Calculated properties

With PBEsol, we obtain for Ge3Si5 in Cm (+3% uniaxial strain along [100]) an E$_{strained}$ − E$_{unstrained}$ of 8.845 meV atom⁻¹ and a longitudinal stress in uniaxial tension (+) or compression (−) of 4.589 GPa.
With r2SCAN, we obtain for tetragonal RuNiSi$_{2}$ in P4/mmm, No. 123 (at 1.5 GPa) (remark: without LO-TO splitting) a maximum zone-center phonon frequency (no LO-TO splitting) of 460 cm^-1.